Calculated properties

[PET-OMat-S (machine-learned potential)] hexagonal PdZrSi (P-62m) (remark: without LO-TO splitting): highest phonon wavenumber at q = 0 (without LO–TO splitting) = 345 cm-1
[HSE06+D3(BJ)] tetragonal Bi2CuNaO2S2 (P-4m2): calculated E_gap = 1.73 eV
[LDA] monoclinic Pt2Ta2HfS10 (C2/m), under biaxial strain of +4.5% in the (001) plane: calculated E_gap = 0.00 eV
[HSE06] Ti2SnS3Se3 (P3m1), -1.5% uniaxial strain along [1-100]: mean density of states in a window of roughly ±0.2 eV centred on E_F = 0.064 states/eV per atom
[r²SCAN] monoclinic C2N4O4Se3 (C2/c) (remark: doubtful: it includes the strain energy of another functional's geometry): formation energy per atom = 0.37 eV per atom
[B1WC] monoclinic InLuCl2Br4 (C2), keeping the YLuCl2Br4 lattice: calculated E_gap = 3.90 eV
[rVV10] C4Te6 (P21/c), at 2 GPa (remark: without LO-TO splitting): highest phonon wavenumber at q = 0 (without LO–TO splitting) = 1388 cm-1
[OFR2] Pt2Ag3 (I4/mmm): mean density of states in a window of roughly ±0.2 eV centred on E_F = 0.460 states/eV per atom
[MACE-MPA-0 (machine-learned potential)] monoclinic GaIn5P3As3 (Cm) (remark: without LO-TO splitting): highest phonon wavenumber at q = 0 (without LO–TO splitting) = 314 cm-1
[MS2] orthorhombic CoVGe (Pnma), under biaxial strain of -2.4% in the (001) plane (remark: doubtful: the average over energy may be far from the value at the Fermi level itself, and can even change the other way): mean density of states in a window of roughly ±0.4 eV centred on E_F = 0.706 states/eV per atom
[HSE06+BSE] monoclinic XeF3 (P21/c): E_b (lowest direct exciton) = 3.806 eV, energy of the first bright exciton = 3.700 eV
[r²SCAN] trigonal CrRbSe2O8 (P-3), all spins aligned parallel: calculated E_gap = 2.77 eV